1. BH on Rh(211), 1.07 nm² surface supercell: r²SCAN+rVV10//rev-vdW-DF2 (remark: the slab's lower magnetic state isn't used) average formation energy per adsorbate with respect to BH$_3$ and H$_2$ gases, 20.6 adsorbates/nm² -1.78 eV, average formation energy per adsorbate with respect to BH$_3$ and H$_2$ gases, 22.5 adsorbates/nm² -1.69 eV
2. cleavage of the Si–Si bond in the Si cluster model Si(SiH$_3$)$_2$F-SiH$_3$ by aqueous OH⁻, associative pathway, 3 additional explicit waters, etchant concentration 1 mol/L: r²SCAN-D4/SMD//B3LYP-D4 (remark: this method missed its lab check; no saddle was found, so a constrained structure stands in for it) Gibbs energy change from the separated reactants to transition state 2 (Si–Si bond scission) at 25 °C 17.6 kJ mol⁻¹
3. monoclinic (P21/c) ZrO2 with Gd on 12.5% of the cation sites and F on 6.25% of the anion sites, stress-free, one quasi-random Zr28Gd4O60F4 cell: r²SCAN (remark: not checked against measurements; 4f levels left out) computed bandgap energy (counting any defect levels) 4.31 eV
4. amorphous ternary oxide containing indium and gallium in a mole ratio of 3 to 1, O atom (bonded to 4 In; 2.64 Å from the defect) at an O vacancy holding one H (charge +1; as H on metal; the missing O was bonded to 3 In and 1 Ga; nearest metals In at 2.0 Å, In at 2.2 Å, In at 2.3 Å, Ga at 2.9 Å and In at 3.7 Å): r²SCAN (remark: such values missed their lab check; a learned potential made the glass) ¹⁷O quadrupole coupling constant (C_Q) -2.54 MHz, quadrupole asymmetry parameter η 0.58
5. amorphous InGaZnO$_4$ with 6.9 OH groups/nm², Cl atom (bonded to Si; accepting 2 H bonds from O) of intact adsorbed SiH2Cl2, areal coverage of 0.86 per square nanometer: HSE06 ΔSCF on r²SCAN+rVV10 geometries (remark: not checked against measurements; one small patch, and a learned potential made the glass; the surface is metastable, as it has a lower form; at best metastable, as a reacted form is lower) ΔE$_B$(Cl 2p3/2) relative to Si-bonded Cl in SiH$_2$Cl$_2$ gas -2.95 eV
6. OH-covered wurtzite CoO(0001) (5.7 bridging OH/nm²) as a model for the native oxide on Co, full inhibitor layer of acetic acid (bound by AcOH + OH* → C2H3O2* + H2O), inhibitor coverage 5.7 nm⁻² (molecules), 1.40 nm² cell: r²SCAN+rVV10 (remark: this method missed its lab check on layers' densities and losses) mean reaction energy per molecule -0.97 eV, reaction energy for returning the most weakly bound molecule to the layer -0.92 eV
7. V_O with added N near the a-SiO$_2$/a-InGaZnO$_4$ interface (model 2), distance from interface 2 into the amorphous InGaZnO$_4$: 0.5 Å: HSE (remark: one site in one model) M$_{tot}$ (spin) for charge state +1 0.00 μB, nearest-neighbour distance of the N atom (N–O), q = +1 1.483 angstrom, net atomic charge on the N atom from IAO population analysis, charge state +1 -0.70 e
8. α-cristobalite SiO2(101) with 4.9 Si-H per nm², etch step (*O)3SiH + HF(g) + NH3(g) → (*O)3SiF + H2(g) + NH3(g) (HF replacing H, with NH3 as the proton's relay), 1.63 nm² supercell: r²SCAN+rVV10 (remark: the saddle covers only a later part of the step) computed band gap of the thin slab at the transition state, including surface states 5.73 eV
9. Si$_{0.5}$Ge$_{0.5}$(100)-(2×1) at 1 ML H coverage (one H on each dimer atom), band of the bend of GeH bonded to Ge and two Si (2 modes per cell) at the reacting site after the step Si-H* + MoO2Cl2 → Si-MoO2Cl* + HCl, 1.2 nm² supercell: r²SCAN+rVV10 (remark: not checked against measurements; this method's intensities are noisy on Si and Ge, and weak ones by twofold or more; one random arrangement of the alloy; the product may have lower forms) infrared intensity per cell for polarization perpendicular to the surface 0.5 km/mol
10. 2H-MoSe$_2$ (P6$_3$/mmc), As$_{\mathrm{Se}}$ center, chemical potentials referenced to the elemental phases: r²SCAN+rVV10 with HSE06 band edges (remark: not checked against measurements) defect formation energy E^f for a mid-gap Fermi level 1.10 eV, favoured charge state with the Fermi energy at the middle of the band gap -1 e
11. c-BN, F$_{\mathrm{N}}$ center: r²SCAN d$_{NN}$(F–B) at q = +1 1.70 angstrom, off-center displacement of F (charge state +1) 0.12 angstrom
12. Pca2_1 HfO$_2$:(Y,Sc) with 6.25% Y and 6.25% Sc on the cation sublattice and 3.12% charge-compensating V_O on the O sublattice, no applied stress, random alloy modelled by one Hf$_{28}$Y$_2$Sc$_2$O$_{62}$ SQS, single-domain, axis convention: 1 the longest axis, 3 parallel to P on the fluorite-referenced branch: r²SCAN+rVV10 (remark: not checked against measurements) piezoelectric constant e$_{33}$ -1.07 C/m², piezoelectric constant e$_{31}$ -0.91 C/m², piezoelectric constant e$_{32}$ -1.22 C/m², piezoelectric constant e$_{15}$ -0.05 C/m², piezoelectric constant e$_{24}$ 0.59 C/m²
13. lanthanum-doped wurtzite Al$_{0.67}$Sc$_{0.33}$N (16.7% of cation sites), (0001) thin film under -2% biaxial strain, one quasirandom Al$_{24}$Sc$_{16}$La$_8$N$_{48}$ supercell: r²SCAN (remark: not checked against measurements) cell parameter a 3.354 angstrom, lattice parameter c 5.290 angstrom
14. oxygen interstitial (O_i) in amorphous In-Zn oxide with In:Zn = 1:5, where at net charge 0 the defect is a peroxide dumbbell, its two O ends bound to Zn at 1.99/2.01/2.30 Å and 1.96/2.05 Å respectively: HISS (remark: a learned potential made the glass; not checked against measurements, and a related check on crystals missed; one site in one model) E$_{CBM}$ - E(0/2−) 0.75 eV, E(0/2−) - E$_{VBM}$ 2.06 eV
15. ZrO$_2$ (Pca2₁) doped with Si at 6.25% of the cation sublattice, epitaxial constraint: polar phase (001), biaxial strain -1%, orientation of lowest energy for this phase, 1 SQS, Zr$_{30}$Si$_2$O$_{64}$: r²SCAN+rVV10 (remark: not checked against measurements) ΔE relative to the polar Pca2_1 film 0.0 meV per formula unit
16. surface reaction SiClI$_2$_ads → SiI$_2$_ads + Cl_ads on NiSi(111), Ni/Si termination: harmonic transition-state theory on optB88-vdW//rev-vdW-DF2 (remark: the same calculation in rev-vdW-DF2 missed its lab check on barriers) log10 k$_f$(200 °C) in s⁻¹ 10.3, log10 k$_f$(300 °C) in s⁻¹ 10.7, log10 k$_f$(400 °C) in s⁻¹ 11.0
17. Y-doped wurtzite Zn$_{0.67}$Mg$_{0.33}$O with Y on 12.5% of cation sites and charge-compensating vacancies on 6.25% of cation sites, single-domain, fully relaxed Zn$_{23}$Mg$_{16}$Y$_6$O$_{48}$ supercell, one special quasi-random structure: GGA-PBEsol (remark: the same calculation in r2SCAN+rVV10 missed its lab check) piezoelectric strain coefficient d33,f of a laterally clamped film, along c 11.55 pm/V
18. bare tungsten(110), reaction HfCp(NMe2)3 → C11H22HfN3* + H* (by C-H scission; HfCp(NMe2)3 = (cyclopentadienyl)tris(dimethylamido)hafnium) at a full inhibitor layer of ethanol (bound by EtOH → C2H5O* + ½ H2; 6.7 per nm²), 1.48 nm² surface unit cell: rev-vdW-DF2//r²SCAN+rVV10 (remark: not checked against measurements; an unconfirmed saddle) apparent barrier (transition state vs. separated reactants) 1.92 eV, activation energy from the adsorbed state 2.59 eV, TS energy on the inhibited surface relative to that on the uninhibited surface, each at its best site 4.59 eV
19. zinc- and silicon-codoped wurtzite AlN, with 16.7% and 16.7% of cation sites occupied, respectively, (0001) film, ε$_{xx}$ = ε$_{yy}$ = +1%, single SQS cell (Al$_{32}$Zn$_8$Si$_8$N$_{48}$), single ferroelectric domain: r²SCAN (remark: not checked against measurements) piezoelectric constant e$_{33}$ 1.31 C/m², piezoelectric constant e$_{31}$ -0.42 C/m², piezoelectric constant e$_{15}$ -0.23 C/m², e$_{31}$,f -0.79 C/m²
20. reaction Al(CH3CH(CH2)CH3)(CH2CHCH2)* → Al(CH3CH(CH2)CH3)* + CH2CHCH2* on Al/Rh-terminated RhAl(110): rev-vdW-DF2 stretched Al-C bond length in the TS geometry (bond breaking) 2.86 angstrom, abs(ν$_{imag}$) at the TS, rigid slab 68 cm^-1, net charge on the adsorbate at the saddle point (Bader partitioning) 0.34 e, ZPE correction to the forward barrier 0.00 eV
21. Sr$_3$Al$_2$Si$_2$ (Immm), crystal structure from r²SCAN, cell edges a, b, c in order of increasing length: r²SCAN + spin-orbit coupling + Boltzmann transport with a constant mean free path (remark: not checked against measurements) three-axis-averaged transverse orbital Δρ/ρ(0) at Bℓ = 100 T nm (ℓ the mean free path) 0.55 %, three-axis-averaged transverse orbital Δρ/ρ(0) at Bℓ = 1000 T nm (ℓ the mean free path) 29 %, longitudinal Lorentz-force magnetoresistance Δρ/ρ$_0$ (three-axis mean, B × mean free path = 100 T nm) 0.18 %, longitudinal Lorentz-force magnetoresistance Δρ/ρ$_0$ (three-axis mean, B × mean free path = 1000 T nm) 7.4 %
22. amorphous oxide with a metal composition of In:Ga:Zn = 2:1:1, O atom (bonded to 2 In and 2 Zn at 2.08 to 2.22 Å), defect-free, melt-quenched sample 2: r²SCAN (remark: such values missed their lab check; a learned potential made the glass) ¹⁷O quadrupole coupling constant (C_Q) 2.06 MHz, quadrupole asymmetry parameter η 0.25
23. amorphous oxide with a metal composition of In:Ga:Zn = 3:2:1, O atom (bonded to 2 In and 1 Ga; 3.38 Å from the defect) at an O vacancy (charge 0; the missing O was bonded to 2 In and 1 Ga; nearest metals In at 1.7 Å, In at 1.8 Å, Ga at 2.4 Å, In at 3.0 Å and Ga at 3.4 Å): HSE06 on r²SCAN geometries (remark: such values missed their lab check; a learned potential made the glass) ¹⁷O quadrupole coupling constant (C_Q) 3.09 MHz
24. symmetric Σ9 (221)[1-10] tilt boundary with Cl-for-Ru substitution in RuAl (CsCl prototype), with 1.25 solute atoms per square nanometre: r²SCAN shortest Cl-Al contact 2.37 angstrom, shortest Cl-Ru contact 2.38 angstrom, Q$_{Bader}$ of solute Cl -0.87 e, increase in normal expansion over the pure, solute-free grain boundary 0.11 angstrom
25. monoclinic HfO$_2$, Pd$_{\mathrm{i}}$ center: r²SCAN Bader charge of the Pd atom in charge state +2 0.77 e, Bader charge of the Pd atom in charge state +1 0.45 e, Bader charge of the Pd atom in charge state 0 0.04 e, Bader charge of the Pd atom in charge state -2 -0.68 e
26. the gas-phase dissociative ionization e⁻ + Ru(cod)(CO)3 → Ru(cod)(CO)2⁺ + CO + 2 e⁻, cod: 1,5-cyclooctadiene: r²SCAN-D4//ωB97X-D3(BJ) (remark: not checked against measurements) thermochemical threshold at 0 K 8.08 eV
27. a free-standing (100) film of 6 cation layers cut from brookite (Pbca) TiO2, indexed on a 9.2 × 5.4 × 5.1 Å cell, with 1 NH3 taken up on each face per 28 Å² cell: HSE06 on r²SCAN+rVV10 geometries (remark: not checked against measurements; sensitive to the arrangement of H; the k-mesh can miss a band edge) ionization energy averaged over both surfaces 6.92 eV, χ (mean of both faces) 3.05 eV, computed bandgap energy (counting any surface states) 3.86 eV
28. bare ruthenium(0001), dicobalt hexacarbonyl tert-butylacetylene adsorbed, 1.01 nm² supercell, gas pressure 10 Pa: transition-state theory on rev-vdW-DF2//r²SCAN+rVV10 (remark: this method missed its lab check on desorption; the adsorbed molecule has a nearly broken bond) lg θ$_{eq}$ for molecular adsorption at 250 °C, with no reactions considered 0.0
29. HfO$_2$ (Pca2₁) doped with Ti at 6.25% of the cation sublattice, Hf$_{30}$Ti$_2$O$_{64}$ SQS (one configuration), (001) film strained biaxially by -3%, collective polarization reversal with role reversal of polar and spacer layers: LDA (remark: the same calculation in r2SCAN+rVV10 missed its lab check; real films switch at far lower fields) intrinsic coercive field from the maximum slope of the switching path, forward 20.9 MV/cm, intrinsic coercive field from the maximum slope of the switching path, backward 20.9 MV/cm
30. amorphous oxide with a metal composition of In:Ga:Zn = 10:1:1, In atom (neighbours O at 2.08, 2.09, 2.14, 2.26 and 2.28 Å; nearest metal In at 3.20 Å; 2.19 Å from the defect) at an O vacancy (charge +1; the missing O was bonded to 4 In; nearest metals In at 2.2 Å, In at 2.2 Å, In at 2.3 Å, In at 2.3 Å and In at 3.4 Å): HSE06 on r²SCAN geometries (remark: a learned potential made the glass; it may ionize in a larger cell; this form is never the stable one in HSE06) local s spin magnetization inside the PAW sphere 0.016 electrons, α minus β p-electron population in the atom's PAW sphere 0.014 electrons, d contribution to the atomic spin moment inside the PAW sphere 0.005 electrons
31. SiH$_3$CH$_3$* → CH$_3$* + SiH$_3$* on Si-terminated IrSi(011) (lattice parameters b < a < c): rev-vdW-DF2 (remark: this method missed its lab check; it probably has a faster way to split; further bonds break past the saddle) transition-state energy relative to the adsorbed reactant 1.51 eV, energy of the activated complex relative to the reactant in the gas phase 1.12 eV
32. 2H-WSe2 (P63/mmc) with V on 3.12% of the W sites (5.0×10²⁰ cm⁻³), bulk layered crystal, periodic array of neutral dopants, at the undoped r2SCAN+rVV10 lattice, no spin-orbit coupling: LAK on r²SCAN+rVV10 geometries (remark: not checked against measurements) host-core-aligned shift of the valence band maximum (VBM) with doping 0.073 eV, band-unfolding weight of the VBM state 96 %, V-projected weight of the valence-band edge 7.2 %, host-core-aligned shift of the conduction band minimum (CBM) with doping 0.026 eV, Bloch character retained by the conduction band edge 99 %, fraction of the conduction band edge state on vanadium 3.6 %